According to DFT (LDA), a Mg$_6$Ga$_2$N(111) slab in Fm$\bar{3}$m (slab thickness = 19.8 Å) has a work function Φ of 4.01 eV.
According to HSEsol, Mg substituting for Sc in Sc2MoGa5 in I4mm (1 in 8) has an average DOS within approximately ±0.4 eV of the Fermi level of 0.298 states/eV per atom.
At the DFT (PBEsol) level, CaYAgS$_3$ in P2$_1$/m shows an effective mass of electrons of 0.41 m_e.
At the hybrid DFT (HSE06) level, Ru$_{12}$Al$_2$Ga in I4/m (remark: doubtful: it includes the strain energy of another functional's geometry) shows an alloy formation enthalpy from the I4/m parent compounds Ru$_4$Ga and Ru$_4$Al of -1.266 meV per atom.
According to DFT (PBEsol), the point defect Fe$_\text{Ni}$ in NiIn$_2$Te$_4$ in I$\bar{4}$ (1 in every 5 substituted) (remark: doubtful: the cells may be in different spin or electronic states, so their differences needn't come from the stated change) has a substitution energy E$_{sub}$ of 0.42 eV.
At the DFT (PBEsol) level, a neutral Ac vacancy in a sheet of AcPtI (24-atom cell) (remark: doubtful) shows a work function Φ of 4.77 eV.
At the DFT (PBEsol) level, an AgIn$_3$(11$\bar{2}$0) slab in P$\bar{6}$m2 (slab thickness = 9.7 Å) (remark: doubtful) shows an average DOS within approximately ±0.2 eV of the Fermi level of 0.314 states/eV per atom.
At the DFT (r2SCAN) level, Ge substituting for In in InAl2NP2 in Imm2 (1 in 5) shows a unit cell dimension a of 3.795 Å, a b-axis lattice constant of 11.02 Å, a c-axis lattice parameter of 5.183 Å, a mean distance between the dopant and its 4 nearest neighbours of 2.206 Å and a relative change in volume per atom of -1.283 %.
According to PBEsol+DMFT, a CaMnF$_6$(010) slab in C2/m (slab thickness = 8.6 Å) has a largest paramagnetic-state d-shell local moment at long times of 2.942 μB and an instantaneous d-shell moment (maximum over sites) of 3.101 μB.
According to hybrid DFT (HSE06), the point defect Cr$_\text{Mn}$ in orthorhombic MnAl$_6$ (1 in every 4 substituted) has an average DOS within approximately ±0.4 eV of the Fermi level of 0.227 states/eV per atom.
According to SevenNet-0 (machine-learned potential), the (100) surface of Ag8In in I4/mmm (8.7 Å film) has a surface formation energy of 0.86 J m-2.
At the N12 level, the point defect Al$_\text{Si}$ (5-fold site) in MgLa$_2$Cu$_4$Si$_3$ in C222 (1 in every 9 substituted) shows a substitution energy E$_{sub}$ of 1.02 eV.
According to OFR2, the point defect C$_\text{N}$ (next to 4 In) in In$_4$AlN$_3$P$_2$ in R3m (16.7% C substitution) has an average DOS within approximately ±0.4 eV of the Fermi level of 0.147 states/eV per atom.
According to MACE-MPA-0+D3(BJ) (machine-learned potential), HfSnPtS$_6$ in Cm has a bulk modulus K of 47 GPa.
According to DFT (r2SCAN), a Ga$_4$AlPSb$_4$(11$\bar{2}$0) slab in R3m (slab thickness = 8.5 Å) has a mean distance to the closest neighbouring atom of 2.552 Å, a distance between the top and bottom atomic planes of the slab of 7.175 Å and a smallest interatomic separation of 2.317 Å.
At the hybrid DFT (HSE06) level, the point defect Bi$_\text{Cu}$ in güggenite (MgCu$_2$O$_3$) (12.5% Bi substitution) (remark: doubtful: the cells may differ in a second way, such as a distortion that only some of them made, so their differences needn't come from the stated change) shows an average DOS within approximately ±0.4 eV of the Fermi level of 0.159 states/eV per atom.
At the hybrid DFT (HSE06) level, Fe$_2$Pd$_3$Ni$_7$ in Cmmm shows an average DOS within approximately ±0.4 eV of the Fermi level of 0.263 states/eV per atom, a DOS spin polarization near E$_F$ of -19.42 % and a highest spin magnetic moment among all atomic sites of 3.593 μB.
According to DFT (r2SCAN), the neutral point defect H$_\text{i}$ in ScHf$_3$Ir$_{12}$ in P4/mmm (supercell size: 32 atoms) has an average DOS within approximately ±0.4 eV of the Fermi level of 0.732 states/eV per atom.
At the DFT (r2SCAN) level, the point defect Al$_\text{Si}$ in La$_2$Fe$_2$GeSi in P4mm (1 in every 4 substituted) shows a substitution energy E$_{sub}$ of 1.30 eV.
According to hybrid DFT (HSE06), the (110) surface of MnNi2Ga3 in P4/mmm (7.7 Å film) (remark: doubtful: it includes the strain energy of another functional's geometry) has a surface formation energy of 1.12 J m-2.
At the HSE12s level, the (100) surface of KAuSe in Cmcm (9.7 Å film) shows a theoretical minimum direct energy gap of 2.572 eV.
According to hybrid DFT (HSE06), a TiNb$_2$Mo$_3$(110) slab in P4/mmm (slab thickness = 9.0 Å) has an average DOS within approximately ±0.2 eV of the Fermi level of 0.757 states/eV per atom.
According to rVV10, a nanosheet of CrSeBr in P3m1 (2-layer-thick film) has a magnetization M of 1.00 μ_B/atom.
At the SCAN+rVV10 level, Bi substituting for Ti (site 1 of 2) in ZrTi3N4 in Pmmm (1 in 12) shows an average DOS within approximately ±0.4 eV of the Fermi level of 0.353 states/eV per atom.